## In2CuNi2, film with its surfaces parallel to the (11-20) planes, about 8 Å thick (on the ordered crystal's own axes), with Ag for the outermost In
PBEsol results
nearest-neighbor distance averaged over all atoms: 2.474 Å
vertical distance between the top and bottom atoms: 6.897 Å
distance from a substituted site to the nearest host atom in the film: 2.485 Å

## Al2NiTi(11-20) slab (space group P3m1, no. 156), 5.6 Å film
r2SCAN results
nearest-neighbor distance averaged over all atoms: 2.444 Å
film thickness t from the outermost nuclear positions: 4.341 Å
minimum atomic pair distance r_min: 2.316 Å

## Hf5N4 (space group I4/m), (101) surface, 11.5 Å film
r2SCAN results
nearest-neighbor distance averaged over all atoms: 2.156 Å
film thickness t from the outermost nuclear positions: 10.39 Å
minimum atomic pair distance r_min: 2.064 Å

## Ga6Co5(001) slab (space group Immm, no. 71), 6.0 Å film
r2SCAN results
nearest-neighbor distance averaged over all atoms: 2.410 Å
film thickness t from the outermost nuclear positions: 4.299 Å
minimum atomic pair distance r_min: 2.365 Å

## InAuZr(11-20) slab (space group P6_3/mmc, no. 194), 7.2 Å film
r2SCAN results
nearest-neighbor distance averaged over all atoms: 2.832 Å
film thickness t from the outermost nuclear positions: 5.283 Å
minimum atomic pair distance r_min: 2.714 Å

## IrSr3N3(0001) slab (space group P6_3/m, no. 176), 10.5 Å film
r2SCAN results
nearest-neighbor distance averaged over all atoms: 2.195 Å
film thickness t from the outermost nuclear positions: 7.887 Å
minimum atomic pair distance r_min: 1.854 Å

## Zn3PtCa(110) slab (space group Cmcm, no. 63), 10.3 Å film
r2SCAN results
nearest-neighbor distance averaged over all atoms: 2.582 Å
film thickness t from the outermost nuclear positions: 8.284 Å
minimum atomic pair distance r_min: 2.450 Å

## PtCo2(110) slab (space group I4/mmm, no. 139), 5.6 Å film
PBEsol results
nearest-neighbor distance averaged over all atoms: 2.419 Å
film thickness t from the outermost nuclear positions: 3.811 Å
minimum atomic pair distance r_min: 2.323 Å

## marrite (PbAgAsS3), (001) slab, 3.6 Å film
HSE06 results
nearest-neighbor distance averaged over all atoms: 2.389 Å
film thickness t from the outermost nuclear positions: 2.039 Å
minimum atomic pair distance r_min: 2.268 Å

## Sc5Si2Te2(100) slab (space group Cmce, no. 64), 14.2 Å film
r2SCAN results
nearest-neighbor distance averaged over all atoms: 2.776 Å
film thickness t from the outermost nuclear positions: 13.20 Å
minimum atomic pair distance r_min: 2.632 Å

## InSc2Se(11-20) slab (space group P6_3/mmc, no. 194), 9.1 Å film
r2SCAN results
nearest-neighbor distance averaged over all atoms: 2.711 Å
film thickness t from the outermost nuclear positions: 7.948 Å
minimum atomic pair distance r_min: 2.605 Å

## Hf2CSb (space group P63/mmc), (11-20) surface, 8.4 Å film
r2SCAN results
nearest-neighbor distance averaged over all atoms: 2.381 Å
film thickness t from the outermost nuclear positions: 7.583 Å
minimum atomic pair distance r_min: 2.165 Å